crystal	space group	system	method	remark	result
rhombohedral ordered Zr0.4Ti0.6N	R-3m	P substituting for N (site 3 of 3), 6.67% P substitution	DFT (LDA)	-	density of states within about 0.4 eV of the Fermi energy 0.385 states/eV per atom
hexagonal HfGa	P-6m2	-	DFT-PBE	-	lattice parameter a 3.127 Å; cell length c 4.620 Å; mass density 10.53 g/cc; average nearest-neighbor distance 2.932 Å; minimum distance between any two atoms 2.932 Å
hexagonal ordered GaSe0.5S0.5	P6_3mc	two-dimensional crystal, 4-layer stack	revPBE+D3(BJ)	doubtful	valence band maximum below the vacuum level 5.75 eV
orthorhombic cobalt aluminide	Pmmn	(100)-oriented surface, 9.4 Å slab	DFT-PBE	-	net spin moment 0.21 μB/atom
Hf2TiN3	Immm	-	r²SCAN+rVV10	-	theoretical bandgap 0.00 eV
MgTe	P63mc	(10-10) surface, 3.9 Å film	LAK	-	valence band maximum below the vacuum level 6.00 eV
NiGa2S4	-	neutral S vacancy (3-fold site) in a sheet, 28-atom cell, from the pure elements	DFT-PBEsol	doubtful	defect formation energy 2.25 eV
trigonal Cd2HgS2Se	P3m1	-	DFT-PBE	-	ΔHf -0.49 eV atom⁻¹